DFT results

At the DFT (r2SCAN) level, MoSr₃O₆ [R3̄, no. 148] shows an average volume per atom of 16 Å³/atom.

At the r²SCAN+U level, Na2MgGaF6 [R-3] shows a magnetic moment of 0.0 μB per atom.

According to r²SCAN+rVV10, Han purple (BaCuSi₂O₆) [I4/mmm, no. 139] has a site magnetic moment (max.) of 0.68 μ_B, a saturation magnetic polarisation Js of 0.00 T and an energy change from FM to the most stable non-FM ordering of -7 meV per magnetic atom.

At the DFT (r2SCAN) level, CuTiAs [P6̄2m, no. 189] shows a magnetic moment of 0.0 μB per atom.

At the DFT (r2SCAN) level, ZnCaSi [P6₃/mmc, no. 194] (spin polarisation off) shows a modulus of rigidity of 50 GPa and a Young's modulus of 117 GPa.

At the DFT (PBE) level, CsLaGeS4 [P21] shows a mass per unit volume of 3.66 g cm⁻³, a formation energy with respect to competing phases of -37 meV/atom and a cohesive energy Ec of 4.34 eV per atom. Measurements on CsLaGeS4 (orthorhombic) find a density of 3.938 g/cm³ (single crystal, 100 K, calculated from X-ray cell).

According to DFT (r2SCAN), Ta₂Ca₃Na₂O₉ [R32, no. 155] has a mass per unit volume of 4.98 g cm⁻³, a formation energy with respect to competing phases of 96 meV/atom and a cohesive energy Ec of 6.09 eV per atom.

At the r²SCAN+rVV10 level, Ag2SnSe3 [Imm2] shows a calculated VBM–CBM gap of 0.0 eV. Experiment gives Ag2SnSe3 (phase not stated) a band gap of 0.81 eV (293 K, photoelectric measurements).

At the r²SCAN+rVV10 level, ThSrBr₆ [Pmma, no. 51] shows an enthalpy of formation of -2.1 eV per atom.

At the r²SCAN+rVV10 level, TlCs₂AsBr₆ [Fm3̄m, no. 225] shows an enthalpy of formation of -1.2 eV per atom.

According to DFT (r2SCAN), SnMnNa₂Se₄ [I4̄, no. 82] has a mass per unit volume of 3.81 g cm⁻³, a formation energy with respect to competing phases of 0 meV/atom and a cohesive energy Ec of 3.28 eV per atom.

At the DFT (r2SCAN) level, Cu₂Ba₃S₂F₄ [Cmmm, no. 65] shows a mass per unit volume of 4.70 g cm⁻³, a formation energy with respect to competing phases of 15 meV/atom and a cohesive energy Ec of 4.91 eV per atom.

At the DFT (r2SCAN) level, Fe5Rh3O12 [P1] shows a magnetic moment of 0.2 μB per atom.

According to DFT (r2SCAN), strontium oxide (SrO) [Imm2, no. 44] has a mass per unit volume of 4.53 g cm⁻³, a cohesive energy Ec of 5.08 eV per atom and a N(EF) of 0.121 per eV per atom. Measurements on SrO (Fm-3m) find a cohesive energy of 5.205 eV per atom. Measurements on SrO (rock-salt, Fm-3m) find a density of 5.1 g/cm³.

At the r²SCAN with independent particles and HSE06's gap level, lanthanum(III) selenide (La₂Se₃) [P3̄m1, no. 164] (gap: HSE06, wavelength: 589, thickness: 500) shows a high-frequency dielectric constant ε∞ in the independent-particle approximation of 6.92.

According to DFT (r2SCAN), Ga₅Co₂V [P4₂/m, no. 84] has a mass per unit volume of 7.11 g cm⁻³, a cohesive energy Ec of 3.67 eV per atom and a N(EF) of 0.571 per eV per atom.